(CH3)3CNH2 on Ir(111) with 1.9 preadsorbed MeCp ligands per nm², cell cross-section 1.61 nm^2 by optB88-vdW//rev-vdW-DF2 (remark: the same calculation in rev-vdW-DF2 missed its lab check on clean surfaces) -> adsorption energy E_ads (negative = bound) -1.42 eV
Ru(C6H6)(chd) adsorbed on Ru(0001) precovered with 7.5 CO per nm², 1.59 nm² cell, chd: 1,3-cyclohexadiene by optB88-vdW//rev-vdW-DF2 (remark: the same calculation in rev-vdW-DF2 missed its lab check on clean surfaces) -> adsorption energy E_ads (negative = bound) -1.76 eV, change in adsorption energy relative to the clean surface (positive = weaker binding) -0.11 eV
ZnEt2 adsorbed on bare anatase TiO2(001), coverage 0.78 per nm², intact by r²SCAN+rVV10 (remark: not checked against measurements; the real surface's reconstruction is left out; the surface is metastable, as it has a lower form; at best metastable, as a reacted form is lower in r2SCAN+rVV10; a bond of the surface opens) -> adsorption energy (negative if bound) -1.64 eV
Rh(CH2CHCH2)(CO)2 adsorbed on Si-terminated MnP-type RhSi(011) (axes b < a < c) precovered with 7.6 CH3 per nm², 1.58 nm² cell by RPBE//rev-vdW-DF2 (remark: the same calculation in rev-vdW-DF2 missed its lab check on clean surfaces; the layer rearranges into a higher form than its reference, and a lower one may exist; the search may have missed a lower arrangement of the layer) -> adsorption energy E_ads (negative = bound) 2.60 eV, change in adsorption energy relative to the clean surface (positive = weaker binding) 3.63 eV
GaMe3 adsorbed on bare tetragonal SrTiO3(001), TiO2-ended, intact molecule, surface coverage 0.83 nm^-2 by RPBE-D3//r²SCAN+rVV10 (remark: not checked against measurements; the real surface's reconstruction is left out) -> adsorption energy (negative if bound) -1.20 eV
SiH4 on Ni/Si-terminated NiSi(111) with 6.9 preadsorbed Cl atoms/nm², cell cross-section 1.16 nm^2 by RPBE//rev-vdW-DF2 (remark: the same calculation in rev-vdW-DF2 missed its lab check on clean surfaces) -> adsorption energy E_ads (negative = bound) 0.53 eV
(CH3)3CNH2 adsorbed on Mo(110) precovered with 10.7 F per nm², 1.12 nm² cell by optB88-vdW//rev-vdW-DF2 (remark: the same calculation in rev-vdW-DF2 missed its lab check on clean surfaces; the layer rearranges into a higher form than its reference, and a lower one may exist; the layer has a lower arrangement that the search missed) -> adsorption energy E_ads (negative = bound) -1.70 eV, change in adsorption energy relative to the clean surface (positive = weaker binding) -0.29 eV
SiMe3(NHSiMe3) adsorbed on bare hexagonal La2O3(0001), coverage 0.83 per nm², intact by RPBE-D3//r²SCAN+rVV10 (remark: not checked against measurements) -> adsorption energy (negative if bound) -0.75 eV
SiMe3Cl adsorbed on bare α-Al2O3(1-102), intact molecule, surface coverage 0.82 nm^-2 by rev-vdW-DF2//r²SCAN+rVV10 (remark: not checked against measurements; at best metastable, as a reacted form is lower in r2SCAN+rVV10) -> adsorption energy (negative if bound) -0.78 eV
SF6 adsorbed on bare In0.5Ga0.5As(110), coverage 0.69 per nm², intact by ωB97M-V//r²SCAN+rVV10 (remark: the same calculation in r2SCAN+rVV10 missed its lab check; the alloy is an ordered stand-in; at best metastable, as a reacted form is lower in r2SCAN+rVV10) -> adsorption energy (negative if bound) -0.31 eV
HF(ads) on F-precovered Rh(111) with an F areal density of 11.9 × 10^14 cm⁻², cell cross-section 1.01 nm^2 by optB88-vdW//rev-vdW-DF2 (remark: the same calculation in rev-vdW-DF2 missed its lab check on clean surfaces; an adsorbed state may be short-lived) -> adsorption energy E_ads (negative = bound) -0.66 eV
HCN adsorbed on the mixed aluminum/cobalt-terminated (110) face of CoAl already carrying 14.3 aluminum adatoms per square nanometer, cell cross-section 0.91 nm^2 by r²SCAN+rVV10//rev-vdW-DF2 (remark: the same calculation in rev-vdW-DF2 missed its lab check on clean surfaces; the slab's lower magnetic state isn't used) -> adsorption energy E_ads (negative = bound) -1.66 eV, change in adsorption energy relative to the clean surface (positive = weaker binding) 1.00 eV
pyridine adsorbed on GaN(10-10), with one NH2 on each top Ga and one H on each top N, coverage 1.01 per nm², intact by ωB97M-V//r²SCAN+rVV10 (remark: not checked against measurements) -> adsorption energy (negative if bound) -0.53 eV
InMe3 adsorbed on hydroxylated monoclinic ZrO2(001), with 7.5 bridging OH per nm², intact molecule, surface coverage 0.93 nm^-2 by RPBE-D3//r²SCAN+rVV10 (remark: not checked against measurements) -> adsorption energy (negative if bound) -0.88 eV
SiH2I2/PtSi(011) (b < a < c setting, Si-terminated) with 5.1 F/nm² preadsorbed, cell cross-section 1.58 nm^2 by RPBE//rev-vdW-DF2 (remark: the same calculation in rev-vdW-DF2 missed its lab check on clean surfaces; it may split as it lands) -> adsorption energy E_ads (negative = bound) 0.44 eV
SiHI3 adsorbed on Si-terminated HfSi(210) (axes b < c < a) by optB88-vdW//rev-vdW-DF2 (remark: the same calculation in rev-vdW-DF2 missed its lab check; an adsorbate has partly split; some starts fell apart, so it may be short-lived) -> adsorption energy E_ads (negative = bound) -2.55 eV, E_f [HI(g)/SiH4(g)/H2(g) reference] -4.61 eV